interstitial O at the asymmetric 86° grain boundary (8 -9 1 5)/(4 -3 -1 -15) in hcp Ru, site ranked 120 of 143 from the most stable by a learned potential, 0.97 solute atoms per nm²
functional: LAK + Landauer transport
remark: the same calculation in r2SCAN missed its lab check on pure metals' clean boundaries; the solute changed the boundary's structure
solute-induced increase in specific grain boundary resistance: 0.040 fΩ m²
specific resistance: 0.862 fΩ m²
mean reflection coefficient for electrons arriving from the (8 -9 1 5) grain: 55.7 %
mean reflection coefficient for electrons arriving from the (4 -3 -1 -15) grain: 61.5 %
Landauer G/A: 0.6802 ×10¹⁵ S/m²